Simulation summary

With r²SCAN+U, we obtain for the (130) surface of Ni3(AsO4)2 in Cmce a surface energy of 1.2 J/m2.
Calculations on the (2-1-11) face of Hf6N in P-31m with DFT-r2SCAN yield a surface energy of 2.0 J/m2.
With DFT-r2SCAN, we obtain for the (110) surface of Ni3RhSi4 in Pmn21 (no spin) a surface energy of 1.9 J/m2.
With DFT-r2SCAN, we obtain for the (021) face of BaIn2Te4 in Cccm (remark: may be polar) a surface energy of 0.3 J/m2.
Calculations on the (041) face of Sr3In2Ge in Cmcm with r²SCAN+rVV10 yield a surface energy of 0.6 J/m2.
With DFT-r2SCAN, we obtain for the (11-1) face of ordered CuGaSe0.5S1.5 in C2 a surface energy of 0.5 J/m2.
Calculations on the (111) face of Ta5Re3 in P4/mmm with DFT-r2SCAN yield a surface energy of 3.4 J/m2.
With r²SCAN+rVV10, we obtain for the (0001) face of CaMgZnP2 in P3m1 a surface energy of 0.8 J/m2.
With DFT-r2SCAN, we obtain for the (012) surface of Sr6Nb2O11 in P1 a surface energy of 1.0 J/m2.
With DFT-r2SCAN, we obtain for the (001) surface of Cu2HgSiSe3S in Cm (remark: may be polar) a surface energy of 0.8 J/m2.
With DFT-r2SCAN, we obtain for the (110) face of K2HgSnTe4 in I-42m a surface energy of 0.2 J/m2.
With r²SCAN+rVV10, we obtain for the (010) face of Ag3PSe4 in Pmn21 a surface energy of 0.3 J/m2.